First-principles data

Calculations on an O vacancy plus H close to the interface between monoclinic-phase HfO2(001) and amorphous SiO2 (2.5 Å into the monoclinic HfO2 from interface 1) with HSE06 (remark: one site in one model; the passivant doesn't stay bonded at the defect; its depth differs with its charge; not checked against measurements) yield a binding energy of H relative to a free H atom (positive if bound), charge state +2 before and after binding of 2.14 eV and a binding energy (positive if bound) relative to a free H atom (Fermi level at the VBM of monoclinic HfO2) of 5.43 eV.
With HISS, we obtain for N on O's site with added H near the interface of amorphous Al2O3 on amorphous InGaZnO4 (6.6 Å into the amorphous InGaZnO4 from interface 2) (remark: one site in one model; includes a wider rearrangement of the stack; its depth differs with its charge; not checked against measurements) a binding energy of H relative to a free H atom (positive if bound), charge state +1 before and after binding of 4.26 eV.
Calculations on V_O–H complex near the a-La2O3/a-SiO2 interface (3.1 Å into the amorphous La2O3 from interface 1) with HISS (remark: one site in one model; a lower structure may be missing; the passivant doesn't stay bonded at the defect; includes a wider rearrangement of the stack; not checked against measurements) yield an energy released on binding a free H atom, with the Fermi level at the valence-band maximum of amorphous La2O3 of 6.27 eV and a detachment energy of hydrogen as a free atom when the Fermi level lies at midgap of amorphous La2O3 of 3.59 eV.
Calculations on an As vacancy with added H near the interface of Al2O3 on As-terminated In0.5Ga0.5As(001) (1.1 Å into the In0.5Ga0.5As from interface 1, the upper As-terminated (001) face of In0.5Ga0.5As against Al2O3) with r2SCAN (remark: one site in one model; its depth differs with its charge; not checked against measurements) yield a binding energy of H relative to a free H atom (positive if bound), charge state 0 before and after binding of 2.59 eV.
Calculations on N on Si's site with added H near the interface of pseudomorphic Si0.75Ge0.25 on Si(001) (3.1 Å into the Si0.75Ge0.25 from interface 1) with HISS (remark: one site in one model; not checked against measurements) yield a binding energy of H relative to a free H atom (positive if bound), charge state 0 before and after binding of 3.03 eV, an E_bind(H) (relative to the isolated atom, εF at the VBM of Si0.75Ge0.25, positive if exothermic) of 2.91 eV, an energy released on binding a free H atom with the Fermi level in the middle of the Si0.75Ge0.25 band gap of 3.03 eV and a H binding energy Eb (free-atom reference, positive if bound, EF at the Si0.75Ge0.25 CBM) of 2.75 eV.
With HISS, we obtain for a P vacancy with added H near the interface of Al2O3 on In-terminated InP(001) (2.0 Å into the InP from interface 1, the upper cation-terminated (001) face of InP against Al2O3) (remark: one site in one model; includes a wider rearrangement of the stack; not checked against measurements) a binding energy of H relative to a free H atom (positive if bound), charge state +1 before and after binding of 1.28 eV, a binding energy of H relative to a free H atom (positive if bound), charge state 0 before and after binding of 2.55 eV and a H binding energy Eb (free-atom reference, positive if bound, EF at the InP CBM) of 2.39 eV.
With r2SCAN, we obtain for a •N≡Ga3 dangling bond with an added H, near the interface of HfO2 on GaN(0001) (1.3 Å into the GaN from interface 2, the N face, (000-1), of GaN against HfO2) (remark: one site in one model; a lower structure may be missing; not checked against measurements) a binding energy of H relative to a free H atom (positive if bound), charge state 0 before and after binding of 4.56 eV, an energy released on binding a free H atom with the Fermi level in the middle of the GaN band gap of 4.36 eV and a H binding energy Eb (free-atom reference, positive if bound, EF at the GaN CBM) of 3.18 eV.
Calculations on Ti on Si's site with added H near the interface of Si4O5N2 on Si(001) (3.1 Å into the Si from interface 1) with r2SCAN (remark: one site in one model; not checked against measurements) yield a binding energy of H relative to a free H atom (positive if bound), charge state 0 before and after binding of 2.08 eV, a binding energy of H relative to a free H atom (positive if bound), charge state -1 before and after binding of 2.21 eV, a binding energy relative to an isolated H atom with the Fermi level at Si midgap (positive = bound) of 2.08 eV and a H binding energy with respect to the isolated atom, Fermi energy at the conduction-band edge of Si (positive if binding is favourable) of 2.20 eV.
Calculations on an O vacancy with added H near the interface of amorphous ZrO2 on amorphous Al2O3 (0.1 Å into the amorphous Al2O3 from interface 1) with HSE06 (remark: one site in one model; a nearby site is lower; a lower state of another sort isn't counted; not checked against measurements) yield a binding energy of H relative to a free H atom (positive if bound), charge state 0 before and after binding of 3.43 eV.
With r2SCAN, we obtain for an O vacancy with added H near the interface of amorphous HfO2 on amorphous Al2O3 (0.1 Å into the amorphous Al2O3 from interface 1) (remark: one site in one model; a lower structure may be missing; the passivant doesn't stay bonded at the defect; its depth differs with its charge; not checked against measurements) an energy released on binding a free H atom, with the Fermi level at the valence-band maximum of amorphous HfO2 of 4.83 eV and a detachment energy of hydrogen as a free atom when the Fermi level lies at midgap of amorphous HfO2 of 2.61 eV.
With HISS, we obtain for an O vacancy with added H near the interface of SiO2 on the polar faces of GaN (1.2 Å into the amorphous SiO2 from interface 1, the Ga face, (0001), of GaN against SiO2) (remark: one site in one model; the passivant doesn't stay bonded at the defect; includes a wider rearrangement of the stack; not checked against measurements) an E_bind(H) (relative to the isolated atom, εF at the VBM of GaN, positive if exothermic) of 4.56 eV and an energy released on binding a free H atom with the Fermi level in the middle of the GaN band gap of 2.54 eV.
Calculations on P on Si's site with added H near the interface of nitrided SiO2 on the polar faces of 4H-SiC (0.7 Å into the 4H-SiC from interface 1, the Si face, (0001), of 4H-SiC against nitrided SiO2) with HISS (remark: one site in one model; its depth differs with its charge; not checked against measurements) yield a binding energy of H relative to a free H atom (positive if bound), charge state +1 before and after binding of 1.17 eV.